Computed values

compound  symmetry  system  method  remark  net magnetic moment μ [μ_B/atom]
rutile VO<sub>2</sub>(100)  -  t<sub>film</sub> = 11.3 Å  GGA-PBEsol  -  0.33
AlAu<sub>2</sub>Mn(110)  Fm-3m, No. 225  t<sub>film</sub> = 4.5 Å  PW91  -  1.15
AlCr<sub>3</sub>O<sub>4</sub>Cl<sub>4</sub>  Amm2, No. 38  2D sheet, 1 monolayer  r²SCAN  -  0.75
Co<sub>5</sub>Fe<sub>2</sub>  -  (100)-oriented film, t<sub>film</sub> ≈ 8 Å, surface ∥ parent {310}_cubic, outermost Fe → Ru  GGA-PBE  -  1.81
Au  -  (111)-oriented film, roughly 12 Å in thickness, outermost Au sites occupied by Fe  AM05  -  1.26
Cu<sub>2</sub>Co(001)  I4/mmm, No. 139  t<sub>film</sub> = 22.0 Å  GGA-PBE  -  0.53
CoIr2  P-3m1  (0001) surface, 12.7 Å film  PW91  doubtful  0.65
CsRbNi2Cl6  P-6m2  -  rSCAN  -  0.40
L12 MnNi<sub>3</sub>(111)  Pm-3m, No. 221  t<sub>film</sub> = 6.1 Å  GGA-PBE  -  1.32
FeCo(010)  Cmmm, No. 65  t<sub>film</sub> = 16.0 Å  optB86b-vdW  -  2.16
NiPtCu<sub>4</sub>Fe<sub>2</sub>  Amm2, No. 38  -  DFT-LDA  -  0.85
Eu<sub>4</sub>Se<sub>3</sub>S  Pm-3m, No. 221  -  GGA-PBEsol  -  3.47
L10 PtCo(110)  -  t<sub>film</sub> = 3.8 Å  r²SCAN  -  1.33
VIr  -  (110)-oriented film, roughly 8 Å in thickness, outermost Ir sites occupied by Pt  GGA-PBE  -  0.15
TiSi  -  (001) film, about 10 Å thick, with Al for the outermost Si  GGA-PBEsol  -  0.15
Fe<sub>2</sub>BaP<sub>2</sub>O<sub>8</sub>(100)  P-1, No. 2  t<sub>film</sub> = 4.0 Å  GGA-PBE  -  0.62